Calculations on a single Ru adatom on two layers of pseudomorphic Zn on Cu(100) with r2SCAN+rVV10 (remark: a lower site may have been missed; the adatom is metastable, as it's lower once it enters or rearranges the surface; the adatom is partly embedded, or the surface buckles under it; the added element's arrangement is assumed) yield an adatom–Zn bond length (shortest) at the most stable site of 2.35 angstrom, a height h at the preferred adsorption site, above the top atom of the clean surface of 1.22 angstrom, a q_Bader at the most stable adsorption site of -0.45 e and an absolute value of the Hirshfeld-projected spin moment on the adatom, most stable site of 0.97 Bohr magnetons.
Calculations on a single Zn adatom at a B step (with a triangular microfacet) of Zn(0001) with r2SCAN+rVV10 yield a nearest-neighbor Zn distance at the step foot of 2.49 angstrom, a Bader charge at the foot of the step of 0.04 e and a Hirshfeld spin moment, absolute value, at the step's foot of 0.00 Bohr magnetons.
With r2SCAN+rVV10, we obtain for a single Al adatom at a B step (with a triangular microfacet), with Zn in every second site of its edge, of Al(111) (remark: the adatom is metastable, as it's lower once it enters or rearranges the surface; the added element's arrangement is assumed) a nearest-neighbor Zn distance at the step foot of 2.67 angstrom and a Hirshfeld spin moment, absolute value, at the step's foot of 0.00 Bohr magnetons.